DFT results

## LiH (space group P63/mmc), temperature: 600, doping: 20
a constant relaxation time in r²SCAN with spin-orbit coupling results
Seebeck coefficient at 600 K and an electron concentration of 10²⁰ cm⁻³ in the constant relaxation time approximation: -233 μV/K
p-type Seebeck coefficient S (CRTA, p = 10²⁰ cm⁻³, T = 600 K): 363 μV/K

## LuCuTe2 (space group Pnma, #62), temperature: 600, bands: hse06, doping: 20
Boltzmann transport at a constant relaxation time (r²SCAN's bands fitted to HSE06's, with spin-orbit coupling) results
Seebeck coefficient at 600 K and an electron concentration of 10²⁰ cm⁻³ in the constant relaxation time approximation: -225 μV/K
electron m*_cond at n = 10²⁰ cm⁻³ and 600 K: 0.46 m0
complexity factor N_v*K* at an electron doping level of 10²⁰ cm⁻³ and T = 600 K: 4.6
maximum n-type power factor at 600 K (τ = 10 fs): 43.1 μW/(cm K²)
n-type PF_max (best axis, 600 K, τ = 10 fs): 70.9 μW/(cm K²)
peak σS² along the most favorable axis relative to σS² along the least favorable axis at equal n-type doping (600 K): 22.2

## CuScTe2 (space group P3m1), temperature: 600, bands: hse06, doping: 20
Boltzmann transport at a constant relaxation time (r²SCAN's bands fitted to HSE06's, with spin-orbit coupling) results
Seebeck coefficient at 600 K and an electron concentration of 10²⁰ cm⁻³ in the constant relaxation time approximation: -296 μV/K
electron m*_cond at n = 10²⁰ cm⁻³ and 600 K: 0.71 m0
complexity factor N_v*K* at an electron doping level of 10²⁰ cm⁻³ and T = 600 K: 5.7
maximum n-type power factor at 600 K (τ = 10 fs): 62.5 μW/(cm K²)
n-type PF_max (best axis, 600 K, τ = 10 fs): 92.7 μW/(cm K²)
peak σS² along the most favorable axis relative to σS² along the least favorable axis at equal n-type doping (600 K): 18.2

## Li3AlP2 (space group P-4m2, #115), temperature: 600, doping: 20
a constant relaxation time in r²SCAN with spin-orbit coupling results
Seebeck coefficient at 600 K and an electron concentration of 10²⁰ cm⁻³ in the constant relaxation time approximation: -187 μV/K
p-type Seebeck coefficient S (CRTA, p = 10²⁰ cm⁻³, T = 600 K): 258 μV/K

## SrAlSnH (space group P3m1, #156), temperature: 600, doping: 20
a constant relaxation time in r²SCAN with spin-orbit coupling results
Seebeck coefficient at 600 K and an electron concentration of 10²⁰ cm⁻³ in the constant relaxation time approximation: -218 μV/K
p-type Seebeck coefficient S (CRTA, p = 10²⁰ cm⁻³, T = 600 K): 126 μV/K

## Li4SrSb2 (space group P6_3/mmc, #194), temperature: 600, bands: hse06, doping: 20
Boltzmann transport at a constant relaxation time (r²SCAN's bands fitted to HSE06's, with spin-orbit coupling) results
Seebeck coefficient at 600 K and an electron concentration of 10²⁰ cm⁻³ in the constant relaxation time approximation: -262 μV/K
electron m*_cond at n = 10²⁰ cm⁻³ and 600 K: 0.67 m0
complexity factor N_v*K* at an electron doping level of 10²⁰ cm⁻³ and T = 600 K: 4.2
maximum n-type power factor at 600 K (τ = 10 fs): 35.9 μW/(cm K²)
n-type PF_max (best axis, 600 K, τ = 10 fs): 60.8 μW/(cm K²)
peak σS² along the most favorable axis relative to σS² along the least favorable axis at equal n-type doping (600 K): 2.6

## Y2GeCl2 (space group R-3m, #166), temperature: 600, bands: hse06, doping: 20
Boltzmann transport at a constant relaxation time (r²SCAN's bands fitted to HSE06's, with spin-orbit coupling) results
Seebeck coefficient at 600 K and an electron concentration of 10²⁰ cm⁻³ in the constant relaxation time approximation: -248 μV/K
electron m*_cond at n = 10²⁰ cm⁻³ and 600 K: 0.40 m0
complexity factor N_v*K* at an electron doping level of 10²⁰ cm⁻³ and T = 600 K: 7.6
maximum n-type power factor at 600 K (τ = 10 fs): 51.0 μW/(cm K²)
n-type PF_max (best axis, 600 K, τ = 10 fs): 76.4 μW/(cm K²)
peak σS² along the most favorable axis relative to σS² along the least favorable axis at equal n-type doping (600 K): 162.1

## Ti2CO2 (space group R-3m, #166), temperature: 600, doping: 20
a constant relaxation time in r²SCAN with spin-orbit coupling results
Seebeck coefficient at 600 K and an electron concentration of 10²⁰ cm⁻³ in the constant relaxation time approximation: -347 μV/K
p-type Seebeck coefficient S (CRTA, p = 10²⁰ cm⁻³, T = 600 K): 181 μV/K

## Li4CaSb2 (space group P6_3/mmc, #194), temperature: 600, bands: hse06, doping: 20
Boltzmann transport at a constant relaxation time (r²SCAN's bands fitted to HSE06's, with spin-orbit coupling) results
Seebeck coefficient at 600 K and an electron concentration of 10²⁰ cm⁻³ in the constant relaxation time approximation: -259 μV/K
electron m*_cond at n = 10²⁰ cm⁻³ and 600 K: 0.62 m0
complexity factor N_v*K* at an electron doping level of 10²⁰ cm⁻³ and T = 600 K: 4.5
maximum n-type power factor at 600 K (τ = 10 fs): 40.1 μW/(cm K²)
n-type PF_max (best axis, 600 K, τ = 10 fs): 75.1 μW/(cm K²)
peak σS² along the most favorable axis relative to σS² along the least favorable axis at equal n-type doping (600 K): 3.3

## Cs2CaH4 (space group I4/mmm, #139), temperature: 600, bands: hse06, doping: 20
Boltzmann transport at a constant relaxation time (r²SCAN's bands fitted to HSE06's, with spin-orbit coupling) results
Seebeck coefficient at 600 K and an electron concentration of 10²⁰ cm⁻³ in the constant relaxation time approximation: -250 μV/K
electron m*_cond at n = 10²⁰ cm⁻³ and 600 K: 0.71 m0
complexity factor N_v*K* at an electron doping level of 10²⁰ cm⁻³ and T = 600 K: 3.3
maximum n-type power factor at 600 K (τ = 10 fs): 29.3 μW/(cm K²)
n-type PF_max (best axis, 600 K, τ = 10 fs): 43.8 μW/(cm K²)
peak σS² along the most favorable axis relative to σS² along the least favorable axis at equal n-type doping (600 K): 90.4

## Y2GeI2 (space group R-3m, #166), temperature: 600, doping: 20
a constant relaxation time in r²SCAN with spin-orbit coupling results
Seebeck coefficient at 600 K and an electron concentration of 10²⁰ cm⁻³ in the constant relaxation time approximation: -239 μV/K
p-type Seebeck coefficient S (CRTA, p = 10²⁰ cm⁻³, T = 600 K): 182 μV/K

## Sr2IrH5 (space group I4mm, #107), temperature: 600, doping: 20
a constant relaxation time in r²SCAN with spin-orbit coupling results
Seebeck coefficient at 600 K and an electron concentration of 10²⁰ cm⁻³ in the constant relaxation time approximation: -272 μV/K
p-type Seebeck coefficient S (CRTA, p = 10²⁰ cm⁻³, T = 600 K): 285 μV/K